Within DFT-r2SCAN, Mn substituting for Al at the Σ5 (310)[001] symmetric tilt grain boundary in CsCl-type RhAl (substituting on the most compressed Al site, one solute atom per 0.84 nm²) (remark: not checked against measurements) is found to have a segregation energy from a substitutional site in bulk RhAl (negative if bound) of 0.35 eV.